DFT results

Q: What does PBEsol ΔSCF on r2SCAN+rVV10 geometries give for a C atom (bonded to 3 H and N; one of 5 alike) of intact adsorbed ZrCp(NMe2)3 on bare monoclinic HfO2(-111) (coverage 0.76 per nm²) (remark: its lab check passed, but had no case like this)?
A: The BE(C 1s) relative to E_vac of the surface prior to adsorption (single-line experimental calibration) is 290.37 eV.

Q: What does r2SCAN ΔSCF on r2SCAN+rVV10 geometries give for a surface C atom (bonded to 3 H, and to N of the adsorbate; 2.1 Å above the adsorbate-free surface's top heavy atom) beside reacted SiMe3(NMe2) (split into C3H9Si (on O) and C3H9N (with CH3 from the slab, with no bond to the surface)) on α-cristobalite SiO2(101) surface with 4.9 OCH3 groups per nm² (adsorbate coverage of 0.61 per nm²) (remark: its lab check passed, but had no case like this; other products may be lower)?
A: The BE(C 1s) relative to E_vac of the surface prior to adsorption (single-line experimental calibration) is 290.34 eV.

Task: estimate the r2SCAN ΔSCF on r2SCAN+rVV10 geometries result for a C atom (bonded to 3 H and C) of intact adsorbed EtCOOH on bare anatase TiO2(101) (coverage 0.86 per nm²).
Answer: BE(C 1s) relative to E_vac of the surface prior to adsorption (single-line experimental calibration) 290.52 eV

Q: What does HSE06 ΔSCF on r2SCAN+rVV10 geometries give for a C atom (bonded to H, 2 C and Ru; one of 7 alike) of intact adsorbed RuCp2 on bare (0001) face of beta-Si3N4 (adsorbate coverage of 0.67 per nm²) (remark: its lab check passed, but had no case like this; the surface is metastable, as it has a lower form; partly dissociated, with a bond stretched by over 18%)?
A: The BE(C 1s) relative to E_vac of the surface prior to adsorption (single-line experimental calibration) is 290.98 eV.

Task: estimate the r2SCAN ΔSCF on r2SCAN+rVV10 geometries result for a C atom (bonded to H, 2 C and Hf; one of 8 alike) of intact adsorbed Hf(MeCp)2Me(OMe) on a-Al2O3 functionalized with OH at 7.2 groups/nm² (adsorbate coverage of 0.45 per nm²) (remark: its lab check passed, but had no case like this; one small patch, and a learned potential made the glass; the surface is metastable, as it has a lower form; a bond of the surface opens).
Answer: BE(C 1s) relative to E_vac of the surface prior to adsorption (single-line experimental calibration) 289.42 eV